Calculated properties

Compound	System	Theory	Remark	IR intensity per cell with the field normal to the surface [km/mol]
low-cristobalite SiO2(101) (single-silanol coverage: 4.9 nm⁻²)	band of the bend of OH bonded to Si (mixed with the Si-O stretch of OH bonded to Si; motion of the slab's own bonds; 2 modes per cell) at the reacting site after the step O-MoOCl3* + H → O-MoOCl2* + HCl (earlier: MoOCl4 binds at O-H and loses Cl as HCl), computational cell 1.6 nm² in area	PBEsol	not checked against measurements; the product may have lower forms	230